Calculated properties

r2SCAN run on rhombohedral F6 Te1 Zn1 in R-3, no. 148 finished: electron density-of-states effective mass = 2.4 m_0, effective DOS N_c (T = 300 K) = 9.6e+19 cm⁻³, energy difference between the first and second conduction bands = 0.99 eV, hole eff. mass = 1.5 m_0, density-of-states mass m_d* for holes = 4.0 m_0, 300 K effective density of valence-band states N_V = 2e+20 cm⁻³
r2SCAN run on triclinic Ag9 Ge2 N1 O11 in P1, no. 1 finished: electron density-of-states effective mass = 0.56 m_0, effective DOS N_c (T = 300 K) = 1e+19 cm⁻³, energy difference between the first and second conduction bands = 2.06 eV, hole eff. mass = 6.2 m_0, density-of-states mass m_d* for holes = 8.6 m_0, 300 K effective density of valence-band states N_V = 6.3e+20 cm⁻³